DFT results

When bis(cyclopentadienyl)ruthenium adsorbed on a full inhibitor layer of acetic acid (bound by AcOH + OH* → C2H3O2* + H2O; 0.7 per nm²) on methylated amorphous SiO2 (a model of SiOCH), with 2.8 Si-CH3 and 1.4 OH per nm² (1.45 nm² cell, gas at 10 Pa) is calculated with transition-state theory on rev-vdW-DF2//r²SCAN+rVV10 (remark: not checked against measurements; one patch of a glass that a learned potential made; the slab may have a lower form; with estimated vibrations), the log10(equilibrium coverage) of the molecularly adsorbed species at 250 °C, as a fraction of sites and with reactions neglected is -8.3. When Mo(CO)6 adsorbed on a full inhibitor layer of isopropanol (bound by iPrOH + OH* → C3H7O* + H2O; 3.6 per nm²), less one molecule per cell, on amorphous Al₂O₃ surface with an OH density of 7.2 nm⁻² (1.11 nm² slab cell, gas phase at 10 Pa) is calculated with transition-state theory on ωB97M-V//r²SCAN+rVV10 (remark: not checked against measurements; one patch of a glass that a learned potential made; the slab has a lower form; with estimated vibrations), the log10(equilibrium coverage) of the molecularly adsorbed species at 250 °C, as a fraction of sites and with reactions neglected is -5.9. When bis(2,4-dimethylpentadienyl)ruthenium adsorbed on a full inhibitor layer of acetylacetone (enol) (bound by Hacac → C5H7O2* + ½ H2; 2.5 per nm²), less one molecule per cell, on Ru (0001), bare (1.57 nm² slab cell, gas phase at 10 Pa) is calculated with transition-state theory on r²SCAN+rVV10 (remark: not checked against measurements; with estimated vibrations), the log10(equilibrium coverage) of the molecularly adsorbed species at 250 °C, as a fraction of sites and with reactions neglected is -5.4. When tetraisopropoxohafnium adsorbed on a full inhibitor layer of (dimethylamino)trimethylsilane (bound by SiMe3(NMe2) → SiC5H14N* + ½ H2; 2.0 per nm²) on W (110), bare (1.48 nm² slab cell, gas phase at 10 Pa) is calculated with transition-state theory on optB88-vdW//r²SCAN+rVV10 (remark: not checked against measurements; with estimated vibrations), the log10(equilibrium coverage) of the molecularly adsorbed species at 250 °C, as a fraction of sites and with reactions neglected is -6.4. When MoO2Br2 adsorbed on a full inhibitor layer of acetylacetone (enol) (bound by Hacac + NH2* → C5H7O2* + NH3; 3.4 per nm²), less one molecule per cell, on a-Si₃N₄ with 4.3 NH₂/nm² and 4.3 NH/nm² (1.16 nm² slab cell, gas phase at 10 Pa) is calculated with transition-state theory on rev-vdW-DF2//r²SCAN+rVV10 (remark: not checked against measurements; one patch of a glass that a learned potential made; the slab has a lower form; with estimated vibrations), the log10(equilibrium coverage) of the molecularly adsorbed species at 400 °C, as a fraction of sites and with reactions neglected is -7.5. When bis(cyclopentadienyl)dimethylhafnium adsorbed on a full inhibitor layer of trimethoxy(propyl)silane (bound by Si(nPr)(OMe)3 + H* → SiC5H13O2* + CH4O; 2.5 per nm²), less one molecule per cell, on amorphous HfO2 with 6.7 OH per nm² (1.19 nm² cell, gas at 10 Pa) is calculated with transition-state theory on HSE06-D3(BJ)//r²SCAN+rVV10 (remark: not checked against measurements; one patch of a glass that a learned potential made; with estimated vibrations), the log10(equilibrium coverage) of the molecularly adsorbed species at 250 °C, as a fraction of sites and with reactions neglected is -3.7. When trimethylgallium adsorbed on Mo (110), bare (1.12 nm² slab cell, gas phase at 10 Pa) is calculated with transition-state theory on r²SCAN+rVV10 (remark: a lower, reacted state exists), the log10(equilibrium coverage) of the molecularly adsorbed species at 250 °C, as a fraction of sites and with reactions neglected is 0.0. When MoO2Cl2 adsorbed on a full inhibitor layer of HCOOH (bound by HCOOH → CHO2* + ½ H2; 5.6 per nm²), less one molecule per cell, on pristine TiN(100) (1.78 nm² slab cell, gas phase at 10 Pa) is calculated with transition-state theory on rev-vdW-DF2//r²SCAN+rVV10 (remark: not checked against measurements; with estimated vibrations), the log10(equilibrium coverage) of the molecularly adsorbed species at 400 °C, as a fraction of sites and with reactions neglected is -3.6. When methoxo(methyl)bis(methylcyclopentadienyl)hafnium adsorbed on a full inhibitor layer of acetic acid (bound by AcOH → C2H3O2* + ½ H2; 6.7 per nm²) on Cu (111), bare (1.48 nm² slab cell, gas phase at 10 Pa) is calculated with transition-state theory on optB88-vdW//r²SCAN+rVV10 (remark: not checked against measurements; with estimated vibrations), the log10(equilibrium coverage) of the molecularly adsorbed species at 250 °C, as a fraction of sites and with reactions neglected is -8.1. We ran transition-state theory on optB88-vdW//r²SCAN+rVV10 on bis(ethylcyclopentadienyl)ruthenium adsorbed on amorphous TiO₂ surface with an OH density of 4.1 nm⁻² (1.46 nm² slab cell, gas phase at 10 Pa) (remark: not checked against measurements; one patch of a glass that a learned potential made) and found that its log10(equilibrium coverage) of the molecularly adsorbed species at 250 °C, as a fraction of sites and with reactions neglected is -0.7. When tetrakis(dimethylamido)hafnium adsorbed on a full inhibitor layer of butanethiol (bound by BuSH + OH* → C4H9S* + H2O; 5.7 per nm²), less one molecule per cell, on model of the native oxide film on cobalt, wurtzite CoO(0001) with bridging OH at a surface density of 5.7 nm⁻² (1.40 nm² slab cell, gas phase at 10 Pa) is calculated with transition-state theory on HSE06-D3(BJ)//r²SCAN+rVV10 (remark: not checked against measurements; with estimated vibrations), the log10(equilibrium coverage) of the molecularly adsorbed species at 250 °C, as a fraction of sites and with reactions neglected is -10.5.